Calculated properties

We ran r²SCAN+D3(BJ) on a neutral vacancy on the Hf sublattice (site 2 of 3) in Hf3S4Te2 (P3m1) (36-atom supercell, referenced to the pure elements) (remark: doubtful: the cell, or its vacuum, may be too small for this result) and found that its defect formation energy is 7.96 eV.

We ran LDA on a neutral vacancy on the Pt sublattice in CoPtNiSi3 (R3m) (24-atom supercell, referenced to the pure elements) (remark: doubtful: it includes the strain energy of another functional's geometry) and found that its defect formation energy is 2.11 eV.

We ran SevenNet-l3i5 (machine-learned potential) on a neutral vacancy on the As sublattice (next to 1 As, 2 Co and 1 Fe) in FeCoAs4 (P2/m) (24-atom supercell, referenced to the pure elements) and found that its defect formation energy is 2.10 eV.

We ran PET-OMAD-S (machine-learned potential) on a neutral Pt vacancy in PtPd3In4 (R-3m) (32-atom cell, from the pure elements) and found that its defect formation energy is 0.80 eV.

We ran r²SCAN+D3(BJ) on a neutral vacancy on the Ge sublattice in TiGeO4 (I41md) (48-atom supercell, referenced to the pure elements) and found that its defect formation energy is 11.52 eV.

When a neutral vacancy on the Ga sublattice in ordered In0.5Ga0.5As (Pmc21) (32-atom supercell, referenced to the pure elements) is calculated with LDA (remark: doubtful: it includes the strain energy of another functional's geometry), the defect formation energy is 3.36 eV.

When neutral interstitial F in Fr2NiF6 (Fm-3m) (36-atom supercell, referenced to the pure elements) is calculated with PBEsol (remark: doubtful: the cell's symmetry or starting geometry may have kept it from a lower structure), the defect formation energy is 0.98 eV.

When a neutral Be interstitial in Sr2BeP2 (Cmc21) (30-atom cell, from the pure elements) is calculated with HSE06 (remark: doubtful: it includes the strain energy of another functional's geometry), the defect formation energy is 1.49 eV.

We ran SG4 on a neutral vacancy on the In sublattice in FrTl2In (P21/m) (32-atom supercell, referenced to the pure elements) (remark: doubtful: it includes the strain energy of another functional's geometry) and found that its defect formation energy is 0.47 eV.

We ran PBEsol on a neutral Zr-on-Ta antisite in Zr3TaN4 (R-3m) (32-atom cell, from the pure elements) and found that its defect formation energy is -1.62 eV.

When a neutral Sc-on-Br antisite defect in a sheet of ScOBr (24-atom supercell, referenced to the pure elements) is calculated with SevenNet-0 (machine-learned potential), the defect formation energy is 5.07 eV.

We ran r2SCAN on a neutral Al-on-W antisite in W2Al5 (P4/mbm) (42-atom cell, W-rich) (remark: doubtful) and found that its defect formation energy is 0.21 eV.

When a neutral Ga vacancy (5-fold site) in La2Pd4Ga3Si (C222) (30-atom cell, from the pure elements) is calculated with HSE06 (remark: doubtful: it includes the strain energy of another functional's geometry), the defect formation energy is 1.83 eV.

When a neutral vacancy on the I sublattice (site 3 of 3) in ordered MgBr0.5I1.5 (Pm) (24-atom supercell, referenced to the pure elements) is calculated with MACE-MPA-0+D3(BJ) (machine-learned potential), the defect formation energy is 2.64 eV.

We ran r²SCAN+rVV10 on a neutral Al vacancy (site 8 of 9) in Pt5NiAl9 (P3m1) (45-atom cell, from the pure elements) and found that its defect formation energy is 3.05 eV.

When a neutral vacancy on the Hf sublattice in HfTiSi (P31m) (27-atom supercell, referenced to the pure elements) is calculated with PET-MAD-S 1.6 (machine-learned potential), the defect formation energy is 3.95 eV.

We ran r²SCAN+rVV10 on a neutral vacancy on the H sublattice in Ni2H (P-3m1) (Ni-rich environment, 27 atoms per supercell) and found that its defect formation energy is 0.22 eV.

We ran PET-OMAD-S (machine-learned potential) on a neutral Rh-on-Ge antisite defect (4-fold site) in La2Rh4ZnGe3 (P-4m2) (30-atom supercell, referenced to the pure elements) and found that its defect formation energy is 1.14 eV.

We ran r²SCAN+D3(BJ) on neutral interstitial Ta in TaBSe (R-3m) (24-atom supercell, referenced to the pure elements) and found that its defect formation energy is 3.54 eV.

We ran LDA on a neutral vacancy on the O sublattice (site 7 of 8) in Cd3Ga2GeO8 (Cm) (28-atom supercell, referenced to the pure elements) (remark: doubtful: it includes the strain energy of another functional's geometry) and found that its defect formation energy is 5.14 eV.

We ran GAM on a neutral Pd-on-Zn antisite defect (next to 1 Pd, 9 Zn and 2 Zr) in ZrPdZn11 (P-1) (26-atom supercell, referenced to the pure elements) (remark: doubtful: it includes the strain energy of another functional's geometry) and found that its defect formation energy is -0.48 eV.

When a neutral vacancy on the Ti sublattice in Sc4TiAl3 (P4/mmm) (32-atom supercell, referenced to the pure elements) is calculated with rev-vdW-DF2 (remark: doubtful: it includes the strain energy of another functional's geometry), the defect formation energy is 0.16 eV.

When a neutral vacancy on the O sublattice (site 2 of 4) in ordered LaTa0.5Nb0.5O4 (C2) (24-atom supercell, referenced to the pure elements) is calculated with r2SCAN, the defect formation energy is 6.15 eV.

When a neutral vacancy on the Ta sublattice (site 3 of 3) in Ta3Nb2TiC6 (P1) (24-atom supercell, referenced to the pure elements) is calculated with r²SCAN+D3(BJ)-ATM (remark: doubtful: it includes the strain energy of another functional's geometry), the defect formation energy is 5.59 eV.